Task: estimate the GGA-PBEsol result for Mo₂CrSi₂ [P4/mbm].
Answer: B0 203 GPa

Q: What does r²SCAN give for Mn₄CoSiB₂ [I4/mcm]?
A: The B0 is 154 GPa.

Task: estimate the r²SCAN result for Fe₄Ni₃PtSi₁₆ [I4/mmm].
Answer: B0 187 GPa

Experiment gives NiF2 (P42/mnm) a bulk modulus of 120.7 GPa (adiabatic).
Q: What does r2SCAN+rVV10 give for NiF2 [Pbcn]?
A: The B0 is 124 GPa.

Task: estimate the r2SCAN+U result for Cu2FeSc3O7 [R3m].
Answer: B0 165 GPa

Q: What does r2SCAN+rVV10 give for PdTe₄ [Pmna]?
A: The B0 is 41 GPa.

Q: What does r²SCAN give for L12 ZrRh₃ [Pm3̄m]?
A: The B0 is 230 GPa.

Q: What does r²SCAN give for MoMnC [P2/m]?
A: The B0 is 213 GPa.

Task: estimate the r²SCAN result for V₃Ni₂Si [Fd3̄m] (NSP calculation).
Answer: B0 206 GPa

Q: What does r²SCAN give for LaY₂RhAl₃Si₂ [Amm2]?
A: The B0 is 95 GPa.

Q: What does r²SCAN give for Rh₄Zn₃Sn [R3̄m]?
A: The B0 is 192 GPa.

Task: estimate the r²SCAN result for Mn₂NiCu₂ [P4₂/m].
Answer: B0 131 GPa

Task: estimate the r²SCAN result for Cd₄MnFe₄Al₆S₂₀ [R3̄m].
Answer: B0 83 GPa

Task: estimate the r²SCAN result for A15 Nb₃Te.
Answer: B0 177 GPa

Task: estimate the r²SCAN result for Mg₂SiB₄₈C₂ [C222].
Answer: B0 216 GPa

Task: estimate the r²SCAN result for VCr₃Si₈ [P4/mmm].
Answer: B0 205 GPa